At the r²SCAN level, the (01-15) facet of rhombohedral Rh3Y2Ge (R-3m, No. 166) shows a WF of 3.56 eV.